Computed values

With r2SCAN meta-GGA, we obtain for K2Ca2Ge2O7 [P-31m, no. 162] an average Bader charge of K of 0.85 e, an average Bader charge of Ca of 1.60 e, an average Bader charge of Ge of 2.42 e and an average Bader charge of O of -1.39 e.
Calculations on vanadyl trifluoride [Cm, no. 8] with r2SCAN+rVV10 yield a ΔE_f of -2.88 eV/atom.
With r2SCAN meta-GGA, we obtain for Hf2ZrMo [P4/mmm, no. 123] a R at λ = 450 nm of 43 %, a R at λ = 550 nm of 49 %, a R at λ = 633 nm of 55 % and a R at λ = 650 nm of 55 %.
With r2SCAN+rVV10, we obtain for C5H5AuClNO [P-1, no. 2] a hull distance of 332 meV per atom, an E_coh of 4.66 eV/atom, a calculated density of 3.16 g cm⁻³ and an E_form (SOC) of -0.157 eV/atom.
With r2SCAN+rVV10, we obtain for BiSnS2Cl [C2/m, no. 12] an effective mass of electrons along the crystallographic b axis of 0.21 m_0, a conduction-band effective mass at 12° from [10−1] of 0.47 m_0 and a conduction-band effective mass at 4° from [101] of 0.65 m_0.
Calculations on RbAmSe2 [R-3m, no. 166] with r2SCAN+rVV10 yield a Fermi-level DOS including spin-orbit effects of 0.67 per eV per atom.
Calculations on CePd2Ga2 [P4/nmm, no. 129] with r2SCAN meta-GGA yield a calculated density of 8.49 g cm⁻³.
Calculations on Zr2Pd2AlSb [I-42d, no. 122] with r2SCAN meta-GGA yield a NN Zr–Pd separation of 2.66 Å, a NN Pd–Al separation of 2.69 Å and a NN Pd–Sb separation of 2.75 Å.
Calculations on LaZn2Ga [P63/mmc, no. 194] with r2SCAN meta-GGA yield a La 5d orbital occupancy per atom of 2.6, an occupied La 5d band centre relative to E_F of -2.13 eV, a La 4f orbital occupancy per atom of 0.2, an occupied La 4f band centre relative to E_F of -1.59 eV, a Zn 3d orbital occupancy per atom of 9.9 and an occupied Zn 3d band centre relative to E_F of -7.64 eV.
Calculations on Zr3RhAu2Al3 [P-62m, no. 189] with r2SCAN meta-GGA yield a lightness in the CIE L*a*b* color space of 75, a CIELAB a* of 3, a b* value of -2 and a CIELAB chroma of 3.
With r2SCAN meta-GGA, we obtain for Mn3Co [P4/mmm, no. 123] an average Bader charge of Mn of 0.18 e and an average Bader charge of Co of -0.54 e.
With r2SCAN+rVV10, we obtain for CsK2Np3S8 [Pc, no. 7] an average Bader charge of Cs of 0.82 e, an average Bader charge of K of 0.84 e, an average Bader charge of Np of 2.05 e and an average Bader charge of S of -1.08 e.
With r2SCAN meta-GGA, we obtain for C5H15NO7P2 [P-1, no. 2] a non-SOC r2SCAN band gap of 6.71 eV.
Calculations on BaYCuSe3 [Cmcm] with r2SCAN+rVV10 yield a bulk modulus B of 53 GPa.
With r2SCAN meta-GGA, we obtain for SrCaPd2Ga2 [P-3m1, no. 164] a lightness in the CIE L*a*b* color space of 84, a CIELAB a* of -4, a b* value of 4 and a CIELAB chroma of 6.
With r2SCAN meta-GGA, we obtain for AgIn5Ga2 [Cmcm] an electric field gradient (EFG) V_zz at silver nuclei of 2.19 ×10²¹ V/m², an asymmetry parameter η of the Ag EFG tensor of 0.61, an electric field gradient (EFG) V_zz at gallium nuclei of 3.30 ×10²¹ V/m², an asymmetry parameter η of the Ga EFG tensor of 0.91, a Ga NQCC (absolute value) of 13.7 MHz and a maximum gallium nuclear quadrupole resonance (NQR) frequency of 7.71 MHz.